Calculated properties

Formula  System  Method  Remark  Result
gas-phase ligand exchange Ru(acac)2(CO)2 + AlH3 → RuH(acac)(CO)2 + AlH2(acac)  acac: acetylacetonate  PW6B95-D3(BJ) on a saddle from the learned potential OrbMol-v2  not checked against measurements; DFT didn't confirm this saddle  transition-state electronic energy relative to the separated reactants (singlet path, step 2 of 2) -186.3 kJ/mol
the gas-phase abstraction Ru(C2H5)Cp(CO)2 + O → Ru(CH3CH)Cp(CO)2 + OH  -  PW6B95-D3(BJ) on a saddle from the learned potential OrbMol-v2  not checked against measurements; DFT didn't confirm this saddle  transition-state electronic energy relative to the separated reactants (triplet path, step 2 of 2) -29.9 kJ/mol